Calculated properties

Task: estimate the DFT (r2SCAN) result for monoclinic MnCr$_{2}$SeS$_{3}$ (Cm).
Answer: ρ 4.25 g/cm3, E$_{hull}$ (compound itself excluded from the hull) 50 meV/atom and cohesive energy per atom 4.09 eV atom⁻¹

Task: estimate the DFT (r2SCAN) result for monoclinic GeSi$_{2}$O$_{6}$ (C2/c).
Answer: ρ 3.24 g/cm3, E$_{hull}$ (compound itself excluded from the hull) 37 meV/atom and cohesive energy per atom 5.91 eV atom⁻¹

Task: estimate the r2SCAN+U result for monoclinic NaLaNiRuO$_{6}$ (P2$_{1}$).
Answer: ρ 5.97 g/cm3 and electronic density of states at the Fermi level N(E$_{F}$) 0.20 per eV per atom

Task: estimate the r2SCAN+rVV10 result for hexagonal Hf$_{5}$Ir$_{3}$B (P6$_{3}$/mcm).
Answer: ρ 15.98 g/cm3, E$_{hull}$ (compound itself excluded from the hull) 137 meV/atom, cohesive energy per atom 7.74 eV atom⁻¹ and electronic density of states at the Fermi level N(E$_{F}$) 0.89 per eV per atom

Task: estimate the r2SCAN+rVV10 result for trigonal CdRuBr$_{6}$ (P312).
Answer: ρ 4.95 g/cm3 and cohesive energy per atom 2.71 eV atom⁻¹

Task: estimate the r2SCAN+U result for monoclinic Ca$_{2}$Fe$_{3}$Sb$_{2}$O$_{12}$ (C2/m).
Answer: ρ 4.58 g/cm3 and E$_{hull}$ (compound itself excluded from the hull) 79 meV/atom

Task: estimate the r2SCAN+U result for Cr2TiO5 (Cc).
Answer: ρ 4.71 g/cm3 and E$_{hull}$ (compound itself excluded from the hull) 18 meV/atom

Q: What does DFT (r2SCAN) give for triclinic CaCdB$_{2}$O$_{5}$ (P1)?
A: The ρ is 4.06 g/cm3, the E$_{hull}$ (compound itself excluded from the hull) is 21 meV/atom and the cohesive energy per atom is 5.85 eV atom⁻¹.

Task: estimate the DFT (PBE) result for orthorhombic FeZr$_{2}$O$_{5}$ (Cmcm).
Answer: ρ 4.76 g/cm3, E$_{hull}$ (compound itself excluded from the hull) 123 meV/atom and cohesive energy per atom 6.83 eV atom⁻¹

Task: estimate the r2SCAN+U result for orthorhombic FrFeF$_{3}$ (Ama2).
Answer: ρ 6.39 g/cm3 and E$_{hull}$ (compound itself excluded from the hull) 7 meV/atom

Task: estimate the r2SCAN+rVV10 result for ZnTaO3F (P21).
Answer: ρ 7.48 g/cm3, E$_{hull}$ (compound itself excluded from the hull) 26 meV/atom and cohesive energy per atom 6.00 eV atom⁻¹

Task: estimate the r2SCAN+rVV10 result for Ca2TeCl2 (R-3m).
Answer: ρ 3.15 g/cm3, E$_{hull}$ (compound itself excluded from the hull) 51 meV/atom and cohesive energy per atom 4.32 eV atom⁻¹